Simulation summary

SnPt₂SSe₅ (P3m1) by r2SCAN-L (remark: doubtful: it includes the strain energy of another functional's geometry) -> energy of formation -0.4 eV/atom
Lu₄ScGa₅ (P4/mmm) by r²SCAN -> energy of formation -0.6 eV/atom
CePtSi (P6₃/mmc) by SevenNet-0 (machine-learned potential) -> energy of formation -1.1 eV/atom
Mn₂NiAl₃ (P4/mmm) by MACE-MPA-0 (machine-learned potential) -> energy of formation -0.4 eV/atom
Mg2Zn2SeTe3 (P-4m2) by AM05 (remark: doubtful: it includes the strain energy of another functional's geometry) -> energy of formation -0.6 eV/atom
Ge₄STe₃ (R3m) by OFR2 -> energy of formation -0.1 eV/atom
IrRhGa4 (P4/mmm) by LDA (remark: doubtful: it includes the strain energy of another functional's geometry) -> energy of formation -0.4 eV/atom
BiNbSe₄ (Pnna) by SevenNet-l3i5 (machine-learned potential) -> energy of formation -0.4 eV/atom
RbRaF₆ (P3) by PBEsol -> energy of formation -2.1 eV/atom
HfNb₅MoN₇ (I4mm) by MACE-MPA-0 (machine-learned potential) -> energy of formation -1.0 eV/atom
Co₇MnNi₂ (P3m1) by MACE-MPA-0 (machine-learned potential) -> energy of formation 0.0 eV/atom
AuGaSe2 (P-4m2) by HSE06 (remark: doubtful: it includes the strain energy of another functional's geometry) -> energy of formation -0.4 eV/atom